DFT results

[rev-vdW-DF2] ordered HfSSe0.5Te0.5 in #6, 2D sheet, 2 layers (remark: doubtful): work function = 5.12 eV